Calculated properties

nickel perrhenate (P3̄), uud state by HSE12s → largest spin moment on one atom 1.793 μB, energy relative to the parallel start 0.024 meV per Ni atom
Ca₂VO₄ (Pbam), ferromagnetic by PBEsol → largest spin moment on one atom 0.962 μB
Co₂Pt (C2/m), 90-degree spiral spin configuration by PBEsol → largest spin moment on one atom 1.363 μB, energy relative to the parallel start 214.0 meV per Co atom, density of states within about 0.4 eV of the Fermi level 1.828 states/eV per atom
AgCeCu₂ (P6₃/mmc) by PBEsol+SOC → largest spin moment on one atom 0.365 μB, largest orbital moment on one atom, in size 0.357 μB